{"formula": "WPtNi", "sg": "I4mm", "xc": "DFT-LDA", "DOS within ~0.2 eV of EF [states/eV per atom]": 0.862, "mean Fermi velocity ⟨vF⟩ [10⁵ m/s]": 3.874}